Computed values

When Ag1 Al2 Cu4 [I4/mmm] is calculated with GGA-PBEsol (remark: without LO-TO splitting), the highest-frequency Γ mode without LO–TO splitting is 299 cm^-1.
When Ag1 Al2 Cu1 O4 [P2/m] is calculated with DD-PBE0, the calculated band gap is 3.24 eV.
We ran HSE12s on As1 S5 Zr4 [C2/m] and found that its calculated band gap is 0.00 eV.
We ran HSE on substitutional lead on the copper site in L12 PtCu3 (1 out of 24) and found that its density of states N(E) averaged over approximately EF ± 0.4 eV is 0.186 states/eV per atom.
We ran GGA-PBEsol on a neutral niobium-on-tantalum antisite in ordered Ta0.5Nb0.5C [P4/nmm] (32-atom simulation cell) and found that its density of states N(E) averaged over approximately EF ± 0.4 eV is 0.336 states/eV per atom.
When the (0001) Pt1 Sn6 Sr2 surface [P-3m1] (thickness t = 6.0 Å) is calculated with r2SCAN+SOC (remark: doubtful: it includes the strain energy of another functional's geometry), the surface energy is 0.59 J/m².
We ran HSE on a neutral arsenic-on-antimony antisite in As3 In6 P1 Sb2 [P-4m2] (24-site supercell, all Δμ = 0 relative to the elemental phases) (remark: doubtful: it includes the strain energy of another functional's geometry) and found that its E_form is -0.34 eV.
We ran HSE on substitutional antimony on the silicon site (next to 1 Ge and 3 Si) in ordered Si0.5Ge0.25Sn0.25 [P2/m] (1 out of 16) and found that its calculated occupied-unoccupied gap is 0.000 eV.